DFT results

r2SCAN+SOC run on Au3Sn2Bi2 (C2/m), (110) face, slab thickness = 8.1 Å (remark: doubtful: it includes the strain energy of another functional's geometry) finished: E_surf = 0.49 J/m²
hybrid DFT (HSE06) run on K2H6CoP2O8 (C2/m), N substituting for O (2-fold site), 1 in 16 finished: theoretical maximum bandgap in the neighbourhood of the Fermi energy = 2.371 eV, theoretical highest occupied to lowest unoccupied eigenvalue gap = 2.371 eV, net spin magnetisation per cell = 5 Bohr magnetons, largest local magnetic moment (spin contribution) = 2.726 Bohr magnetons
MS-PBEl run on Ti2ZnN MAX phase, point defect F(N), 1 out of 8 (remark: doubtful: it includes the strain energy of another functional's geometry) finished: substitution energy E_sub = 1.34 eV
hybrid DFT (HSE06) run on Ba2IrO4 (I4/mmm), (100) surface, 6.0 Å film finished: D(E) averaged from about 0.2 eV below to about 0.2 eV above EF = 0.312 states/eV per atom
MACE-MPA-0 (machine-learned potential) run on Cs2SrSe2O8 (R-3m) finished: formation enthalpy = -1.67 eV per atom
r2SCAN+rVV10 run on MoBiF6 (R-3), point defect Pb(Bi), 1 out of 4 finished: net spin magnetisation per cell = 11 Bohr magnetons, largest local magnetic moment (spin contribution) = 1.965 Bohr magnetons
MS0 run on Ti2Pt, (100) slab, thickness ≈ 8 Å finished: D(E) averaged from about 0.2 eV below to about 0.2 eV above EF = 0.999 states/eV per atom
hybrid DFT (HSE06) run on InAuZrTe3 (P21/m), (010) face, slab thickness = 4.1 Å finished: VBM depth below vacuum = 5.75 eV
rVV10 run on tantalum disulfide (TaS2) (R-3m), point defect Au(Ta), 1 out of 8 finished: substitution energy E_sub = 4.07 eV
HISS run on ZrICl (C2/m), 2D slab, N = 2 layers finished: theoretical E_gap = 1.30 eV
DFT (PBEsol) run on ScHfPt6 (P4/mmm), neutral point defect V(Sc), simulation box of 32 atoms finished: D(E) averaged from about 0.4 eV below to about 0.4 eV above EF = 0.577 states/eV per atom
SOGGA run on SrMg2Rh2 (I4/mmm), point defect Al(Mg), 1 out of 10 finished: D(E) averaged from about 0.4 eV below to about 0.4 eV above EF = 0.458 states/eV per atom
AM05 run on Pd5Au (C2/m), (100) face, slab thickness = 9.0 Å finished: electron work function = 5.22 eV
DFT (r2SCAN) run on YbZnPb, (10-10) slab, thickness ≈ 8 Å finished: D(E) averaged from about 0.2 eV below to about 0.2 eV above EF = 0.550 states/eV per atom
HISS+SOC run on ThNiAl (P-62m), (10-10) face, slab thickness = 12.0 Å finished: electron work function = 3.04 eV
hybrid DFT (HSE06) run on MgPbSe2 (C2/m), (100) face, slab thickness = 10.1 Å finished: theoretical E_gap = 0.64 eV
HISS run on NbW5Mo4 (P4/mmm), (110) surface, 8.9 Å film finished: theoretical E_gap = 0.00 eV
DFT (r2SCAN) run on Ta6CoSn2 (P31m), neutral Ta-on-Sn antisite, 27-atom cell finished: average outward movement of the atoms coordinating the defect site = -0.022 angstrom, maximum displacement of a host atom from its unrelaxed position = 0.176 angstrom
PBEsol+SOC run on CrAl3 (P63/mmc) finished: magnetic moment = 0.56 μ_B/atom
DFT (r2SCAN) run on Ti5NbC3N3 (P3m1), F substituting for N (site 3 of 3), 1 in 12 (remark: doubtful) finished: substitution energy E_sub = -0.88 eV
DFT (r2SCAN) run on tetragonal silver gallium sulfide, point defect Al(Ag), 1 out of 8 finished: theoretical maximum bandgap in the neighbourhood of the Fermi energy = 1.162 eV, theoretical highest occupied to lowest unoccupied eigenvalue gap = 0.000 eV [experiment: undoped AgGaS2 (chalcopyrite, I-42d): band gap 2.64 eV]
DFT (PBEsol) run on ytterbium disilicate (Yb2Si2O7) (C2/m) finished: D(E) averaged from about 0.4 eV below to about 0.4 eV above EF = 2.812 states/eV per atom
hybrid DFT (HSE06) run on CsAuTe (Pmma), (001) face, slab thickness = 21.8 Å finished: theoretical Eg (direct) = 1.856 eV
r2SCAN+D3(BJ)-ATM run on SnTeS4 (P2/m), 2D slab, 1L finished: cleavage energy Ecl = 0.23 J/m²
DFT (r2SCAN) run on Hf2TaC2N (P3m1) finished: lattice parameter along the a axis = 3.222 angstrom, c lattice constant = 7.863 angstrom
DFT (PBEsol) run on NbNiAl2 (P4/mmm), (110) surface, 6.0 Å film finished: E_surf = 2.03 J/m²
hybrid DFT (HSE06) run on stillwellite-type strontium borophosphate, neutral point defect V(O) (next to 2 B), simulation box of 24 atoms finished: theoretical maximum bandgap in the neighbourhood of the Fermi energy = 6.041 eV, theoretical highest occupied to lowest unoccupied eigenvalue gap = 6.041 eV
hybrid DFT (HSE06) run on PtPdIn (C2/m) finished: D(E) averaged from about 0.4 eV below to about 0.4 eV above EF = 0.258 states/eV per atom
DFT-LDA run on TiRu4SiGe2 (Pmmm) finished: theoretical E_gap = 0.00 eV
hybrid DFT (HSE06) run on PtPd2Te6 (P-3m1), neutral Pt vacancy, 36-atom cell finished: D(E) averaged from about 0.4 eV below to about 0.4 eV above EF = 0.355 states/eV per atom
MACE-MPA-0 (machine-learned potential) run on perovskite YTiO3 (Pnma), point defect Sc(Y), 1 out of 8 finished: substitution energy E_sub = 0.50 eV
DFT (r2SCAN) run on titanium diboride (TiB2) (P-3m1), point defect Mn(Ti), 1 out of 18 finished: substitution energy E_sub = 3.01 eV